Within r2SCAN+rVV10, In2UI8 in C2/m is found to have a minimum indium–iodine bond distance d_min of 2.69 Å and a minimum uranium–iodine bond distance d_min of 2.91 Å.

Within DFT (r2SCAN), La₂Co₃Al₉ in #15 is found to have a bulk resistivity times mean free path along the axis where the product is largest of 45.4 ×10⁻¹⁶ Ω m².

Within r2SCAN+rVV10, Cs2CuMnSe4 in Fddd is found to have an electric field gradient (EFG) V_zz at cesium nuclei of 5.87 ×10²¹ V/m², an EFG asymmetry parameter η at the Cs site of 0.64, a Cs NQCC (absolute value) of 0.487 MHz, a highest pure quadrupole resonance frequency of cesium of 0.100 MHz, an electric field gradient (EFG) V_zz at copper nuclei of 0.22 ×10²¹ V/m² and an EFG asymmetry parameter η at the Cu site of 0.16.

Within DFT (r2SCAN), Ca₂Ir₂P in #15 is found to have an elastic stiffness constant C44 of 35.3 GPa, an elastic stiffness constant C55 of 55.1 GPa, an elastic stiffness constant C66 of 42.3 GPa, an elastic stiffness constant C15 of -18.7 GPa, an elastic stiffness constant C25 of 1.3 GPa and an elastic stiffness constant C35 of -24.5 GPa.